Calculated properties

| compound | space group | case | method | remark | result |
|---|---|---|---|---|---|
| cubic molybdenum (Mo) | Im-3m | He–vacancy complex, He with 14 Mo in its coordination shell, energy to create the vacancy included, uptake from He gas | r2SCAN meta-GGA | not checked against measurements | solution energy without ZPE correction 4.80 eV; ZPE-corrected solution energy 4.87 eV |
| pristine Ru(0001) | - | full inhibitor layer of 1,3-diisopropylimidazol-2-ylidene (bound by IiPr → C9H15N2* + ½ H2), supercell area 1.57 nm², surface density 1.9 molecules per nm² | RPBE//r²SCAN+rVV10 | r2SCAN+rVV10 missed its lab check on layers' densities and losses | mean reaction energy per molecule 1.11 eV; ΔE$_{rxn}$ for re-adsorbing the most weakly bound molecule 2.24 eV |
| P in place of one Ru atom in the top plane of the Al/Ru-terminated RuAl(110) surface | - | - | rev-vdW-DF2 | - | vertical offset of P above the highest atoms of the clean substrate -0.20 Å; off-centre displacement of the phosphorus atom 0.26 Å; minimum P–Al interatomic distance 2.50 Å; minimum P–Ru interatomic distance 2.64 Å; QTAIM charge of P -1.15 e; maximum host-atom displacement Δr$_{max}$ 0.18 Å |
| substitutional O at the Ti site 5.1 Å below the Si/Ti-terminated Ti$_5$Si$_3$(0001) surface | - | oxygen relaxes away from the ideal site | rev-vdW-DF2 | this method missed its lab check on pure metals; metastable, as the impurity lies lower away from the site | O_Ti defect formation energy with chemical potentials from gas-phase H$_2$O minus H$_2$ for O and the elemental solid for Ti 0.05 eV |
| isolated Ca⁰–Nb⁰ atom pair | - | b = 0 trajectory on the lowest electronic state found, as a function of relative translational energy | scalar-relativistic CCSD(T) | not checked against measurements; less sure, as one determinant describes the pair poorly | r$_{min}$ at 1 eV 2.135 Å; r$_{min}$ at 3 eV 1.887 Å |
| gas-phase reaction Si(nPr)Cl3 + HF → Si(nPr)FCl2 + HCl | - | - | CCSD(T)//PBE0-D3(BJ) | not checked against measurements; the barrier from the reactants' complex may be much higher | ΔH^‡ at 298 K for one step, referenced to isolated reactants 125.1 kJ mol⁻¹ |
| Rh(CH$_2$CHCH$_2$)(CO)$_2$ on Si-terminated MnP-type RhSi(011), axes b < a < c | - | - | rev-vdW-DF2 | this method missed its lab check on binding energies | harmonic free energy of adsorption at 10 Pa and 200 °C -1.28 eV; harmonic free energy of adsorption at 10 Pa and 300 °C -0.96 eV; harmonic free energy of adsorption at 10 Pa and 400 °C -0.65 eV |
| InGaZnO$_4$ quenched into the amorphous state at 270 K ps⁻¹ | - | 24 Zn atoms, defect-free, melt-quenched sample 1 | HSE06 on r²SCAN geometries | such values missed their lab check; a learned potential made the glass | mean absolute ⁶⁷Zn quadrupolar coupling constant C_Q over all sites 24.7 MHz; mean absolute value of C_Q (e²qQ/h) for ⁶⁷Zn in the 21 ZnO4 polyhedra 23.4 MHz |
| a-SiO$_2$ slab with 4.1 surface OH per nm² | - | MoO2Cl2 adsorbed on a full inhibitor layer of CF3COOH (bound by CF3COOH + OH* → C2O2F3* + H2O; 3.4 per nm²), 1.45 nm² supercell, gas pressure 10 Pa | transition-state theory on HSE06-D3(BJ)//r²SCAN+rVV10 | not checked against measurements; one patch of a glass that a learned potential made; the slab has a lower form; with estimated vibrations | log10 of the equilibrium fractional coverage by the intact molecule at 400 °C, ignoring reactions -10.2 |
| amorphous In-Ga-Zn-O (In:Ga:Zn = 5:1:3) | - | O atom (neighbours Ga at 1.85 Å (which has 4 O), Zn at 1.97 Å (4 O), In at 2.11 Å (5 O), Zn at 2.46 Å (3 O); 3.19 Å from the defect) at an O vacancy (charge 0; the missing O was bonded to 2 In and 2 Zn; nearest metals Zn at 1.7 Å, Zn at 1.8 Å, In at 2.4 Å, In at 2.7 Å and Zn at 2.7 Å) | LAK ΔSCF on r²SCAN geometries | not checked against measurements; a learned potential made the glass | O 1s chemical shift in binding energy, referenced to the average of all O sites in the defect-free film 0.31 eV |
| unsupported 6-cation-layer HfO$_2$ (001) slab cleaved from the antipolar Pbca phase | - | indexed with a = 10.0 Å, b = 5.2 Å, c = 5.0 Å, coverage of 5 H$_2$O per 52 Å² on each surface | one-shot HSE06 on r²SCAN+rVV10 orbitals and geometries | the same calculation in r2SCAN+rVV10 missed its lab check | γ$_{surf}$ (mean of both faces, relative to the crystal and free H2O at 0 K) -0.15 J m-2; total-energy change on adsorption per H$_2$O added to the pristine slab (negative if stabilizing) -1.235 eV |
| reaction (EtCp)* → cyclo[C(CHCH3)CHCHCHCH]* + H* on Ni-terminated δ-Ni2Si(100) (axes b < a < c) | - | - | RPBE//rev-vdW-DF2 | - | energy barrier for the surface reaction from the adsorbed initial state 0.76 eV |
| Si-terminated fluorite CoSi2(111) under a thin melt-quenched Ta layer | - | layer of 26 atoms per nm², mean of 2 samples, cut with its top layer 0.77 Å above the next (Co) layer, 147 Å² surface cell | PBEsol + Boltzmann transport | the same calculation in r2SCAN missed its lab check on pure metals; a learned potential made the layer; so thin a layer can crystallize, which makes the result depend on the cell | diffuse scattering fraction 1 - p (0 for specular scattering) 0.761; (ρ$_{film}$ − ρ$_0$)·t/2 for a thick film with two identical surfaces 14.14 μΩ cm nm |
| MeCpH adsorbed on Ir(211) | - | MeCpH: 1-methylcyclopentadiene | rev-vdW-DF2 | this method missed its lab check | adsorption energy (negative values indicate binding) -3.40 eV; reaction energy of formation from gaseous CH$_4$ and gaseous H$_2$ 3.07 eV |
| surface-bound Mo(NH)(PF$_3$) on (001)-oriented, Mo/N-terminated beta-phase Mo$_2$N | - | - | rev-vdW-DF2 | some starts fell apart, so it may be short-lived | d$_{min}$(Mo–N), adsorbate Mo to surface N 2.03 Å; shortest Mo(adsorbate)–Mo(surface) bond length 2.54 Å; d$_{min}$(F–Mo), adsorbate F to surface Mo 2.27 Å; d$_{min}$(P–Mo), adsorbate P to surface Mo 3.00 Å; d$_{min}$(N–Mo), adsorbate N to surface Mo 2.19 Å; Mo–P bond distance in the adsorbate 2.31 Å |
| zinc blende gallium(III) arsenide | F-43m | Si–vacancy complex (SiGa–VAs), charge 0, atom: Ga with 3 As at 2.51 to 2.66 Å and 1 Ga at 2.77 Å, 2.0 Å from the defect | HSE06 ΔSCF on r²SCAN geometries | such values missed their lab check, which had only other elements; one k-point can split like atoms by about 0.3 eV | Ga 2p core-electron binding energy shift (ΔCEBE) relative to the pristine lattice -0.20 eV |
| F adatom on the Si-terminated CoSi$_2$(111) surface | - | least tightly bound of 2 adsorbed F per cell (4.0 per nm²), on its energetically most favorable site, with the others kept on the surface | rev-vdW-DF2 | - | F vib. freq. (fixed host, min. of 3 modes) 67 cm^-1; F vib. freq. (fixed host, 2nd highest of 3 modes) 91 cm^-1; F vib. freq. (fixed host, max. of 3 modes) 618 cm^-1 |
| TaC | Fm-3m | Mn on C's site | r2SCAN meta-GGA | not checked against measurements | solution energy of Mn relative to bulk Mn and diamond 5.44 eV |
| cubic AlIr | Pm-3m | unsupported (110) film with a thickness of 1.06 nm, made, thickness: 5 atomic layers, top-side adsorbate: ordered F at 7.9 atoms/nm², temperature: 300 K, transport direction: [1-10] | RPBE on rescaled r²SCAN geometries | not checked against measurements | ballistic Landauer conductance per width 4.91 G₀/nm; ballistic conductance per unit cross-sectional area 0.355 ×10¹⁵ S/m²; area-normalized ballistic conductance relative to bulk 1.10; σ/σ$_{bulk}$ in the constant relaxation time approximation with τ = τ$_{bulk}$ 0.772; ballistic conductance normalised by that of the bare film for the same transport direction 0.672 |
| formation of [Sn(HO$_2$)$_3$(OH)$_3$]²⁻ from [Sn(HO$_2$)$_2$(OH)$_4$]²⁻ and H$_2$O$_2$ in aqueous solution with release of H$_2$O | - | ligand, in any protonation state: peroxide | ωB97M-V/SMD//B3LYP-D4 with 12 explicit outer waters | not checked against measurements, and ωB97M-V/SMD's mean absolute error on binding constants is 1.8 log units | log K$_{eq}$ at 25 °C 1.9; standard molar Gibbs energy of reaction at 25 °C -11.0 kJ mol⁻¹ |
| the reaction SiH2Cl2* → SiHCl2* + H* on Si-terminated C49-TiSi2(021) (axes a < c < b) | - | - | RPBE//rev-vdW-DF2 | no saddle was found on the path; the reactant is unbound in this method, so this means little | ΔE$_{max}$ of the proposed path vs. adsorbed reactant 0.23 eV |
| cubic elemental silver (Ag) | Fm-3m | tensile loading in the [110] direction, uniaxial stress state | DFT (PBEsol) | not checked against measurements | critical engineering strain ε$_c$ at peak tensile stress 7.5 % |
| Zr_Ti defect at a head-to-tail 90° (101) domain wall in tetragonal PbTiO$_3$ | - | defect of charge 0 located at (0.5, 0.5, 0.5) in the paraelectric parent cell, one per 89 Å² of wall area | PBEsol on r²SCAN+rVV10 geometries | not checked against measurements | trapping energy of the defect at the domain wall, positive if attractive 0.114 eV; defect energy offset between the two domains, magnitude 0.002 eV |
| rutile TiO$_2$ supercell (16 formula units) containing 1 oxygen vacancy and 2 Er substituting for Ti | - | most stable configuration found, cell and ions fully relaxed, P1 symmetry, ideal rutile axes (a ≤ b) | r²SCAN+rVV10 | this method missed its lab check; the rutile cell can't hold a distortion that may lower it; the cell is polar, so this may be a frozen ferroelectric's response; undoped rutile TiO2 comes out much too soft | soft phonon frequency for polarization along a 63 cm^-1; frequency of the soft mode polarized along b 57 cm^-1; wavenumber of the soft transverse optical phonon polarised along c 57 cm^-1; soft-mode share of the a-axis lattice permittivity 0.14; fraction of the b-axis ionic permittivity due to the soft mode 0.14; c-axis soft-mode contribution normalized to the c-axis ionic dielectric constant 0.40 |